Calculated properties

[r2SCAN+D3(BJ)] monoclinic Cu2Pd4CaSr3Ge6 (Cm) (remark: doubtful: it includes the strain energy of another functional's geometry): ΔE_mix vs. Amm2 Ca2Pd2CuGe3 and Amm2 Sr2Pd2CuGe3 = 1.492 meV atom⁻¹